Computed values

* HF-treated TiO2 anatase (001) (bare before treatment, 7.0 HF/nm² adsorbed), 1.28 nm² supercell: r²SCAN+rVV10 (remark: a rebuilt layer, which a real surface needn't reach; the starting surface has a lower form) Q_Bader (mean) of added H bound to 1 O 0.62 e, r(H-O), average bond length for added H atoms bonded to 1 O 0.976 angstrom